[r²SCAN+rVV10] W (110), bare, reaction WF6 → WF5* + F* at a full inhibitor layer of acetylacetone (enol) (bound by Hacac → C5H7O2* + ½ H2; 2.7 per nm²), less one molecule per cell,, slab cell with a surface area of 1.48 nm² (remark: not checked against measurements; an unconfirmed saddle): transition-state energy relative to the separated reactants = -2.57 eV, barrier height measured from the adsorbed state = 0.01 eV, shift of the transition-state energy by the inhibitor, inhibited less uninhibited surface, each at its best site = -0.47 eV
[transition-state theory on ωB97M-V//r²SCAN+rVV10] amorphous HfO2 with 6.7 OH per nm², tetrakis(dimethylamido)hafnium adsorbed on a full inhibitor layer of FC6H4NH2 (bound by FC6H4NH2 + OH* → C6H5NF* + H2O; 3.3 per nm²), 1.19 nm² cell (remark: not checked against measurements; one patch of a glass that a learned potential made; with estimated vibrations): kB T² d ln k_des/dT for molecular desorption at 250 °C = 0.83 eV, log10(k_des/s⁻¹) for molecular desorption at 150 °C = 9.2, log10(k_des/s⁻¹) for molecular desorption at 250 °C = 11.1, log10(k_des/s⁻¹) for molecular desorption at 350 °C = 12.4
[r²SCAN+rVV10] amorphous SiO₂ with 4.1 OH/nm², dicarbonyl(cyclopentadienyl)cobalt adsorbed on a full inhibitor layer of (dimethylamino)trimethylsilane (bound by SiMe3(NMe2) + H* → SiC3H9* + C2H7N; 2.8 per nm²), less one molecule per cell,, slab cell with a surface area of 1.45 nm² (remark: one patch of a glass that a learned potential made; the slab has a lower form): nearest-neighbour distance from the molecule's Co to inhibitor H = 2.93 angstrom, height of the precursor Co atom above the topmost heavy atom of the undisturbed layer = 1.0 angstrom, net Bader charge of the adsorbed molecule = 0.01 e
[transition-state theory on rev-vdW-DF2//r²SCAN+rVV10] clean TiN(100) surface, reaction C8H11O2Si* + H2 → C8H12O2Si + H* at a full inhibitor layer of trimethoxy(phenyl)silane (bound by SiPh(OMe)3 → SiC8H11O2* + CH3O*; 1.1 per nm²), cell footprint 1.78 nm², gas pressure set to 10 Pa (remark: r2SCAN+rVV10 missed its lab check on layers' densities and losses; its electronic state is in doubt; other bonds change too): Arrhenius activation energy of the reaction from the adsorbed state at 250 °C = 2.12 eV, log10 of the forward rate constant from the adsorbed state (s⁻¹) at 250 °C = -9.3, lg(k_rev/s⁻¹), T = 250 °C = 6.2, log10 of the reaction probability per impingement at T = 250 °C = -23.6
[optB88-vdW//r²SCAN+rVV10] amorphous MoO₃, OH coverage 4.1 nm⁻² (native MoOx model), reaction Ru(tmm)(CO)3 → Ru(tmm)(CO)2* + CO (Ru(tmm)(CO)3 = tricarbonyl(trimethylenemethane)ruthenium) at a full inhibitor layer of aniline (bound by aniline + OH* → C6H6N* + H2O; 2.7 per nm²), slab cell with a surface area of 1.46 nm² (remark: not checked against measurements; a structure isn't fully relaxed; one patch of a glass that a learned potential made): reaction energy including product desorption, relative to the separated reactants = 0.59 eV
[optB88-vdW//r²SCAN+rVV10] Ru (0001), bare, reaction Ru(tmm)(CO)3 → Ru(tmm)(CO)2* + CO* (Ru(tmm)(CO)3 = tricarbonyl(trimethylenemethane)ruthenium) at a full inhibitor layer of butyl(dimethylamino)dimethylsilane (bound by SiMe2(nBu)(NMe2) → SiC8H20N* + ½ H2; 1.9 per nm²), slab cell with a surface area of 1.57 nm² (remark: not checked against measurements; the inhibitors move aside, over an unknown barrier): energy of the adsorbed products relative to the separated reactants = -2.92 eV
[transition-state theory on rev-vdW-DF2//r²SCAN+rVV10] Mo(110) surface covered by half a monolayer of oxygen on triply coordinated sites in a (2×1) pattern, reaction [C6H6N]* + HfCl4 → Cl* + [C6H6N]HfCl3* at a full inhibitor layer of aniline (bound by aniline → C6H6N* + ½ H2; 3.9 per nm²), cell footprint 1.82 nm², gas pressure set to 10 Pa (remark: not checked against measurements; from a constrained structure, not a true saddle; the top may be a constrained point on the way into the layer; with estimated vibrations): Arrhenius activation energy of the reaction from the adsorbed state at 250 °C = 1.48 eV, log10 of the forward rate constant from the adsorbed state (s⁻¹) at 250 °C = -0.8, lg(k_rev/s⁻¹), T = 250 °C = -1.8, log10 of the reaction probability per impingement at T = 250 °C = -14.8
[transition-state theory on optB88-vdW//r²SCAN+rVV10 (no better than guessing on published processes)] bare Cu(111) versus β-Si3N4(0001) with 6.0 Cl and 6.0 NH per nm², initial uptake of (cyclopentadienyl)tris(dimethylamido)hafnium with no inhibitor, gas-phase precursor at a pressure of 10 Pa (remark: r2SCAN+rVV10 missed its lab check on sticking probabilities; first steps on ideal surfaces, not a film's selectivity; the limits are for a further step that takes 1 s or no time; this approach missed its lab check on selectivity; uptake on Cu(111) may be too high; uptake on chlorinated Si3N4 may be too high): lower limit of log10 of the uptake rate on Cu(111) over that on chlorinated Si3N4 (150 °C) = 34.7, lower limit of log10 of the uptake rate on Cu(111) over that on chlorinated Si3N4 (250 °C) = 29.4, lower limit of log10 of the uptake rate on Cu(111) over that on chlorinated Si3N4 (350 °C) = 25.3, upper limit of log10 of the uptake rate on Cu(111) over that on chlorinated Si3N4 (150 °C) = 41.9, upper limit of log10 of the uptake rate on Cu(111) over that on chlorinated Si3N4 (250 °C) = 35.2, upper limit of log10 of the uptake rate on Cu(111) over that on chlorinated Si3N4 (350 °C) = 30.2
[optB88-vdW//r²SCAN+rVV10] bare cubic TaN(100), distorted, inhibitor layer of (dimethylamino)trimethylsilane (bound by SiMe3(NMe2) → SiC5H14N* + ½ H2), 1.54 nm² cell (remark: r2SCAN+rVV10 missed its lab check on layers' densities and losses; its electronic state is in doubt): reaction energy per molecule for raising the grafting density from 0 to 0.6 nm⁻² = -1.85 eV
[rev-vdW-DF2//r²SCAN+rVV10] Cu (111), bare, reaction [C2H3O2]* + HfCp2Me2 → Me* + [C2H3O2]Hf(C5H5)2Me* (HfCp2Me2 = bis(cyclopentadienyl)dimethylhafnium) at a full inhibitor layer of acetic acid (bound by AcOH → C2H3O2* + ½ H2; 6.7 per nm²), less one molecule per cell,, slab cell with a surface area of 1.48 nm² (remark: not checked against measurements): energy of the adsorbed products relative to the separated reactants = -1.13 eV
[transition-state theory on optB88-vdW//r²SCAN+rVV10] H/Si₀.₅Ge₀.₅(100)-(2×1) (two H per dimer, one on each atom), reaction Ge-H* + MoOCl4 → Ge-MoOCl3* + HCl, cell footprint 1.22 nm², gas pressure set to 10 Pa (remark: r2SCAN+rVV10 missed its lab check on sticking probabilities; one random arrangement of the alloy; with estimated vibrations): lg(k_rev/s⁻¹), T = 250 °C = 6.3, log10 of the reaction probability per impingement at T = 250 °C = -2.9
[transition-state theory on optB88-vdW//r²SCAN+rVV10] amorphous WO3 with 4.1 OH per nm² (a model of tungsten's native oxide), carrying the product of O-H* + Ru(dmpd)2 → O-Ru(dmpd)* + Hdmpd, reaction Ru(dmpd)* + H2 → RuH* + Hdmpd, cell footprint 1.46 nm², gas pressure set to 10 Pa (remark: not checked against measurements; a structure isn't fully relaxed; one patch of a glass that a learned potential made; the precursor's own reaction is doubtful; the product can fall back, so it assumes a further step that takes 1 s): log10(net TOF / s⁻¹) at 150 °C, without competing reactions = -9.5, log10(net TOF / s⁻¹) at 250 °C, without competing reactions = -9.8, log10(net TOF / s⁻¹) at 350 °C, without competing reactions = -10.0, log10(net TOF / s⁻¹) at 450 °C, without competing reactions = -10.2
[transition-state theory on ωB97M-V//r²SCAN+rVV10] β-Si₃N₄(0001) terminated with 6.0 Cl/nm² and 6.0 NH/nm², reaction Cl* + Hf(NMe2)4 → NMe2* + HfCl(NMe2)3 (Hf(NMe2)4 = tetrakis(dimethylamido)hafnium), cell footprint 1.50 nm², gas pressure set to 10 Pa (remark: r2SCAN+rVV10 missed its lab check on sticking probabilities): log10(net TOF / s⁻¹) at 150 °C, without competing reactions = -23.1, log10(net TOF / s⁻¹) at 250 °C, without competing reactions = -19.9, log10(net TOF / s⁻¹) at 350 °C, without competing reactions = -17.8, log10(net TOF / s⁻¹) at 450 °C, without competing reactions = -16.2
[RPBE//r²SCAN+rVV10] Co (0001), bare, reaction RuCpEt(CO)2 → Ru(C5H5)Et(CO)* + CO* (RuCpEt(CO)2 = dicarbonyl(cyclopentadienyl)(ethyl)ruthenium), slab cell with a surface area of 0.84 nm² (remark: not checked against measurements): reaction energy before product desorption, relative to the separated reactants, with the surface annealed = -0.20 eV
[transition-state theory on r²SCAN+rVV10 (no better than guessing on published processes)] amorphous MoO₃ (a proxy for native Mo oxide) versus amorphous SiO₂ at OH coverages of 4.1 and 4.1 nm⁻² respectively, initial uptake of dimethylbis(methylcyclopentadienyl)hafnium with no inhibitor, gas-phase precursor at a pressure of 10 Pa (remark: this method missed its lab check on sticking probabilities; first steps on ideal surfaces, not a film's selectivity; one patch of a glass that a learned potential made; the slab has a lower form; this approach missed its lab check on selectivity; uptake on oxidised Mo is rough): log₁₀ of the uptake-rate ratio of oxidized Mo to SiO₂ at 150 °C = 0.3, log₁₀ of the uptake-rate ratio of oxidized Mo to SiO₂ at 250 °C = 0.5, log₁₀ of the uptake-rate ratio of oxidized Mo to SiO₂ at 350 °C = 0.5
[optB88-vdW//r²SCAN+rVV10] disordered RuO2 layer on Ru(0001), with 3.8 OH per nm² (a model of ruthenium's native oxide), reaction O-H* + HfCp(OMe)3 → O-Hf(C5H5)(OMe)2* + MeOH (HfCp(OMe)3 = (cyclopentadienyl)trimethoxohafnium), 1.57 nm² cell (remark: not checked against measurements; its electronic state is in doubt; one patch of a glass that a learned potential made; the path is probably at a poor site): reaction energy including product desorption, relative to the separated reactants = -0.71 eV, reaction energy including product desorption, relative to the separated reactants, with the surface annealed = -1.13 eV